Calculations on an Ag₇Cu₂(010) slab (P-1) (9.6 Å thick film) with MACE-MPA-0 (machine-learned potential) yield a surface formation energy of 0.92 J/m2.
Calculations on a neutral La interstitial in La2Au3Al4Ge (P-4m2) (30-atom cell, from the pure elements) with r2SCAN meta-GGA yield an E_form of 3.39 eV.
With rVV10, we obtain for ZrTiSnS₆ (R3) an enthalpy of formation of -1.15 eV per atom.
With DFT (PBEsol), we obtain for a neutral Al vacancy (next to 6 Al, 4 Rh and 4 Ru) in RuRh₂NiAl₄ (P4mm) (32 atoms/cell) a near-Fermi-level density of states (DOS, window half-width ≈ 0.4 eV) of 0.427 states/eV per atom.
With SevenNet-l3i5 (machine-learned potential), we obtain for Cu₂AlGaO₄ (Imm2) an enthalpy of formation of -1.70 eV per atom.
Calculations on Mg2ZnHgSi4As8 (Pm) with N12 yield a Debye temperature ΘD from the average sound velocity of 279.3 K.
With optB88-vdW, we obtain for Hf₅ZrRu₆ (Cmmm) a near-Fermi-level density of states (DOS, window half-width ≈ 0.4 eV) of 0.327 states/eV per atom.
With DFT (PBEsol), we obtain for Ti₃AgTe₆ (R-3) an elastic modulus C33 of 49.34 GPa, an elastic modulus C44 of 24.15 GPa, a VRH Poisson's ratio of 0.265, a speed of sound (longitudinal, polycrystalline) of 3.353 km s⁻¹, a shear sound speed (polycrystalline) of 1.896 km s⁻¹ and a Debye temperature ΘD from the average sound velocity of 214.0 K.